Calculated properties

r²SCAN predicts that K2Zn5As4 in Cmcm has a mean Bader basin volume (K) of 20.5 Å³, a mean Bader basin volume (Zn) of 15.4 Å³ and a mean Bader basin volume (As) of 29.6 Å³. r2SCAN+U gives Tl2CuCo3F12 in P1 a mean Bader basin volume (Tl) of 34.4 Å³, a mean Bader basin volume (Cu) of 8.7 Å³, a mean Bader basin volume (Co) of 7.8 Å³ and a mean Bader basin volume (F) of 14.3 Å³.